Computed values

Na2Li3Cu2Ge2 in P-3m1
functional: DFT (PBE)
mean atomic volume: 17.4 Å³ per atom